First-principles data

Crystal; Space group; Case; Method; Remark; Result
reaction RhF6(g) + B2H6(g) → Rh(s) + 2 BF3(g) + 3 H2(g); -; -; rev-vdW-DF2; this method missed its lab check, putting depositions too far uphill; "reaction energy (electronic) -13.55 eV; thermodynamic driving force as ΔG of reaction at 200 °C, each gas at 1 bar -15.62 eV; thermodynamic driving force as ΔG of reaction at 300 °C, each gas at 1 bar -15.99 eV; thermodynamic driving force as ΔG of reaction at 400 °C, each gas at 1 bar -16.36 eV"
alpha-quartz GeO2; P3121; interstitial W; r2SCAN meta-GGA; "the guest may have taken a host atom's site; this charge state isn't settled"; Q_Bader(W), q = +6 3.11 e
F_O in a-InGaZnO₄ (cooling rate 270 K/ps); -; at an O site originally bonded to Ga at 1.87 Å, Zn at 2.03 Å, Zn at 2.05 Å, In at 2.26 Å; HSE06 hybrid DFT; "a learned potential made the glass; not checked against measurements; one site in one model; includes a lasting rearrangement of the glass"; "O vacancy filling energy relative to ½F₂ (q = 0 empty, q = +1 filled, EF at the CBM, negative if exothermic) -4.45 eV; O vacancy filling energy relative to ½F₂ (q = +2 empty, q = +1 filled, EF at the CBM, negative if exothermic) -3.96 eV"
Cl/O/Mo(110) (3.6 Cl nm⁻² adsorbed after ½ ML O in threefold hollows with 2×1 order); -; removal of one surface atom as MoO2Cl2(g), 1.12 nm² cell; rev-vdW-DF2//r²SCAN+rVV10; "not checked against measurements; a rebuilt layer, which a real surface needn't reach; an upper bound"; energy required for removal at the least strongly held site found, any ligands being taken from the surface 7.05 eV
splitting off of C from adsorbed CH₃C, leaving adsorbed CH₃, on Si-terminated tetragonal MoSi₂(112); -; -; optB88-vdW//rev-vdW-DF2; "not checked against measurements; the surface itself rearranges"; energy of reaction with all species adsorbed separately 0.46 eV
monoclinic (P21/c) Hf0.5Zr0.5O2 with La on 3.12% of the cation sites, Sc on 3.12% of the cation sites and compensating vacancies on 1.56% of the O sites; -; stress-free, one quasi-random Hf15Zr15LaScO63 cell; DFT-LDA; not checked against measurements; "shortest edge length of the pseudo-cubic unit cell 5.078 Å; intermediate pseudocubic lattice parameter 5.171 Å; largest pseudocubic lattice parameter 5.238 Å"
Ru(cyclo[C(CH2)CHCHCHCH])(MeCp) adsorbed on Ru(0001); -; -; optB88-vdW//rev-vdW-DF2; the same calculation in rev-vdW-DF2 missed its lab check; formation energy relative to Ru(s), CH₄(g) and H₂(g) 10.37 eV
densified a-SiO₂; -; one He atom, at one cell's lowest site, centred 3.01 Å from the nearest atom of the undisturbed glass, closest contact He to O 3.01 Å, at rest; r²SCAN+rVV10; the glass is a bond-switching model; "atoms-in-molecules (AIM) charge on helium -0.01 e; greatest distance moved by any atom of the glass 0.01 Å; strain energy stored in the glass 0.00 eV"
polar Pca2₁ ZrO₂ containing Y on 6.25% of cation sites together with compensating O-site vacancies on 1.56% of O sites; -; (001) film at -2% biaxial strain, one quasi-random Zr30Y2O63 cell, uniform polarization reversal with oxygen crossing the cation planes, through Pbcm; DFT (PBEsol); not checked against measurements; "barrier height for polarization switching 120.4 meV per formula unit; relative energy of the reversed state (initial state = 0, dopants not redistributed) 1.9 meV per formula unit; half of the polarisation reversal 2P_s along the c-axis 65.9 μC/cm²"
gas-phase reaction Hf(OtBu)4 + HF → HfF(OtBu)3 + tBuOH; -; -; PBE0-D3(BJ); not checked against measurements; "reaction enthalpy at 298 K -42.2 kJ mol⁻¹; ΔS of reaction at T = 298 K and p = 1 bar 0 J/(mol K)"
Al + Kr system (two neutral atoms in free space); -; lowest electronic state found, relative to the separate atoms; scalar-relativistic LDA; not checked against measurements; "interaction energy at a separation of 0.5 Å 971.7 eV; interaction energy at a separation of 0.6 Å 558.1 eV; interaction energy at a separation of 0.7 Å 329.7 eV; interaction energy at a separation of 0.8 Å 207.7 eV; interaction energy at a separation of 0.9 Å 138.6 eV; interaction energy at a separation of 1 Å 95.85 eV"
wurtzite-structure Al₀.₇₅Sc₀.₂₅N with 8.33% of its cation sites occupied by B; -; (0001) film at +2% biaxial strain, one quasi-random Al32Sc12B4N48 cell, uniform polarization reversal through the layered hexagonal structure; DFT-LDA; "the same calculation in r2SCAN+rVV10 missed its lab check; real films switch at far lower fields"; "intrinsic Ec from the steepest slope of the path (forward) 12.4 MV/cm; homogeneous-switching coercive field from the path's steepest slope, backward 14.5 MV/cm"
monoclinic hafnia; #14; Ru interstitial defect, net spin 0 μB at charge 0 and 1 μB at charge -1, in a metastable form at charge -1; r2SCAN meta-GGA; "one charge is never the lowest (negative U); the host also self-traps holes; such energies were too low in their lab check"; vertical emission energy for radiative hole capture at charge state -1 4.06 eV
zinc-blende boron phosphide; #216; Mg-for-B substitution, charge -1; r2SCAN meta-GGA; -; distance of the magnesium atom from its nominal lattice position 0.00 Å
clean TiN(100); -; "reaction Ru(tmm)(CO)3 → Ru(tmm)(CO)2* + CO* (Ru(tmm)(CO)3 = tricarbonyl(trimethylenemethane)ruthenium) at a full inhibitor layer of hexafluoroacetylacetone (enol) (bound by Hhfac → C5HO2F6* + ½ H2; 2.8 per nm²), less one molecule per cell,, 1.78 nm² cell"; r²SCAN+rVV10; "not checked against measurements; its electronic state is in doubt; the inhibitors move aside, over an unknown barrier"; "ΔE‡ relative to the separated reactants 0.57 eV; ETS − EIS, with the adsorbed state as initial state (IS) 1.40 eV; inhibitor-induced shift in transition-state energy (inhibited minus uninhibited surface, each at its best site) 1.34 eV; ΔE, separated reactants → adsorbed products 0.29 eV"
formation of [CdCl(H₂O)₅]⁺ from [Cd(H₂O)₇]²⁺ and Cl⁻ in aqueous solution with release of 2 H₂O; -; -; ωB97M-V/SMD//B3LYP-D4 with 12 explicit outer waters; "this method missed its lab check; the method's mean absolute error on like measurements is 1.8 log units"; "log10 of the stability constant at 25 °C 3.5; ΔG°_rxn(25 °C) -20.0 kJ mol⁻¹"
Ta-doped β-Ga₂O₃ (C2/m, 8.33% of Ga sites substituted, 3.2×10²¹ cm⁻³); -; periodic array of neutral dopants, site beside 6 O, at the undoped r2SCAN lattice, no spin-orbit coupling; HSE06 on r²SCAN geometries; "this method missed its lab check; dopant states pin the Fermi level, so the carrier count is an estimate"; calculated doping-induced change in the separation of the host-like conduction and valence band edges 0.129 eV
the reaction TaNI2* → TaNI* + I* on N-terminated ε-TaN(10-11); -; -; harmonic transition-state theory on rev-vdW-DF2; "this method missed its lab check on barriers; an earlier saddle may be higher"; "base-10 logarithm of the forward reaction rate constant in s⁻¹ at 200 °C 11.8; base-10 logarithm of the forward reaction rate constant in s⁻¹ at 300 °C 11.8; base-10 logarithm of the forward reaction rate constant in s⁻¹ at 400 °C 11.8; log10 of the reverse rate constant in s⁻¹ at 300 °C, per site at unit coverages 10.7"
cubic magnesium oxide (MgO); #225; (100) slab, 16.8 Å slab, relaxed in the 1×1 cell, cut between atomic planes 2.10 Å apart, with Mg and O outermost on both sides, for the outermost O atom; r2SCAN meta-GGA; -; "z − z_bulk (z along the outward surface normal) 0.02 Å; lateral displacement relative to the bulk-terminated position 0.00 Å; partial charge from Bader analysis -1.68 e; shortest O-Mg interatomic distance 2.098 Å"
β-Si₃N₄(0001) surface with 6.0 NH₂ and 6.0 NH groups per nm²; -; etch step (*N)2(*NH)SiF + H2O(g) → (*N)2SiF(OH)···*NH2 (H2O adding across the Si-N back bond (to *NH)), 1.50 nm² cell; transition-state theory on rev-vdW-DF2//r²SCAN+rVV10; r2SCAN+rVV10 missed its lab check on barriers; "log10 of the rate in s⁻¹ at which a free site reacts over the barrier with the gas at 1 Torr, 25 °C -19.0; log10 of the rate in s⁻¹ at which a free site reacts over the barrier with the gas at 1 Torr, 250 °C -10.2; log10 of the rate in s⁻¹ at which a free site reacts over the barrier with the gas at 1 Torr, 600 °C -5.4; log10 k (k in s⁻¹) at 25 °C, starting from the adsorbed state -15.1; log10 k (k in s⁻¹) at 250 °C, starting from the adsorbed state -4.0; log10 k (k in s⁻¹) at 600 °C, starting from the adsorbed state 1.9"
nitrogen-on-oxygen substitutional defect in amorphous indium-gallium-zinc oxide (In:Ga:Zn molar ratio of 1:4:1); -; at an O site originally bonded to Ga at 1.81 Å, Ga at 1.87 Å, Zn at 1.94 Å, Fermi level at the conduction band minimum, against ½N2 and ½O2; r2SCAN meta-GGA; "a learned potential made the glass; not checked against measurements, and a related check on crystals missed; a single hole may be bound too weakly; one site in one model"; formation energy of the defect in the 0 charge state 4.63 eV
hexagonal cobalt (Co); #194; unsupported 0.43-nm-thick nanosheet with (101̄0) faces, made, 4 atomic layers, both faces Co-terminated and cut 0.71 Å above the next layer; DFT (PBEsol); this method missed its lab check on elements' work functions; WF 4.86 eV
a-In-Zn-O (cation ratio In:Zn = 1:2); -; "Zn atom (bonded to 4 O; 3.93 Å from the defect) at an O vacancy holding two H (charge 0; as two H on metals; the missing O was bonded to 4 In; nearest metals In at 2.3 Å, In at 2.6 Å, In at 2.6 Å, In at 2.8 Å and Zn at 3.0 Å)"; r2SCAN meta-GGA; "not checked against measurements; a learned potential made the glass; with the core hole its sign may differ"; "initial-state contribution to the Zn 1s binding energy shift from the average over Zn atoms in the defect-free film -0.13 eV; initial-state Zn 1s core-level shift (CLS) from the same atom's binding energy in the pristine structure -0.32 eV"
surface-hydroxylated (0001) α-Al₂O₃ (areal density of bridging OH = 15.3 nm⁻²); -; F atom (bonded to W) of intact adsorbed WF6, coverage 0.73 per nm²; r²SCAN on r²SCAN+rVV10 geometries; "a bond of the surface opens; less sure, as electrons probably drifted into a level that the hole pulls down"; "Bader charge on F in the core-hole state, including the charge of the hole 0.07 e; adsorbate Bader electron gain in the core-hole state (overstates charge transfer) 0.35"
gas-phase reaction MoH2Cp2 + HOSiH2OSiH2OH → MoH(OSiH2OSiH2OH)Cp2 + H2; -; "path: proton relay through the neighboring OH; second reactant: a molecular model of a pair of neighbouring silanols; surface modeled: silica"; transition-state theory with Eckart tunneling on PBE0-D3(BJ)//ωB97X-D3(BJ); "not checked against measurements; the direct proton transfer may be lower"; "log10 k at 100 °C (high-pressure limit, k in cm³ molecule⁻¹ s⁻¹) -38.0; log10 k at 200 °C (high-pressure limit, k in cm³ molecule⁻¹ s⁻¹) -33.4; log10 k at 300 °C (high-pressure limit, k in cm³ molecule⁻¹ s⁻¹) -30.4; log10 k at 400 °C (high-pressure limit, k in cm³ molecule⁻¹ s⁻¹) -28.3"
extra potassium atom in amorphous hydrogenated silicon carbide (a-SiC:H) with H content of 42%; -; charge +1, mean over cells; PBEsol on r²SCAN geometries; "not checked against measurements; the glass is a bond-switching model"; overall barrier to travel 10 Å from the most stable position 1.49 eV
gaseous MoCl3(OEt); -; name: trichloro(ethoxo)molybdenum; B2GP-PLYP-D3(BJ)//ωB97X-D3(BJ); not checked against measurements; "vertical IE 8.01 eV; adiabatic ionization energy 7.71 eV; EA_vert 1.25 eV; adiabatic electron affinity (EA_a) 2.24 eV; vertical photodetachment energy of the anion 3.06 eV"
gaseous RuF4; -; name: ruthenium tetrafluoride; ωB97M-V//ωB97X-D3(BJ); -; energy change of the anion on relaxation from the neutral geometry -0.39 eV
SiH₃CH₂CHCH₂(ads) → CH₂CHCH₂(ads) + SiH₃(ads) on mixed-terminated (Ni/Si) NiSi(111); -; -; r²SCAN+rVV10//rev-vdW-DF2; "the same calculation in rev-vdW-DF2 missed its lab check; a much lower path may exist"; "activation barrier relative to the adsorbed reactant 1.67 eV; transition-state level on the energy profile, with the gas-phase reactant as zero -0.29 eV"
Si-O bond breaking by H2O, with assistance from H₃PO₄, in the water-solvated Si(OSiH₃)(OH)F-OSiH₃ cluster model of SiO₂; -; 3 further explicit waters, etchant at 1 mol/L, associative path; r²SCAN-D4/SMD//B3LYP-D4; "this method missed its lab check; the change with temperature is unreliable"; "common logarithm of the transition-state theory (TST) rate per bond per second in 1 molar etchant at 80 °C 2.3; common logarithm of the transition-state theory (TST) rate per bond per second in 1 molar etchant at 160 °C 2.2"
SiH₂F-H + H₂O₂ reaction (Si–H oxidation, aqueous); -; 3 further explicit waters, etchant at 1 mol/L, multistep oxidation; ωB97M-V/SMD//B3LYP-D4; this method missed its lab check; "gas-phase electronic energy term in the Gibbs free energy barrier ΔG‡ at 25 °C 74.7 kJ mol⁻¹; implicit solvation contribution to the free energy barrier at 25 °C -19.1 kJ mol⁻¹; ΔZPVE term in ΔG‡ (25 °C) 1.3 kJ mol⁻¹; thermal enthalpy component of the free energy barrier at 25 °C -1.1 kJ mol⁻¹; ΔG‡ − ΔH‡ at 25 °C (entropic term, −TΔS‡) 45.4 kJ mol⁻¹"
homogeneous gas-phase silylation step WF₆ + SiH₄ → W(SiH₃)F₅ + HF; -; -; r²SCAN-D4//ωB97X-D3(BJ); not checked against measurements; enthalpy of reaction at 298 K 179.7 kJ mol⁻¹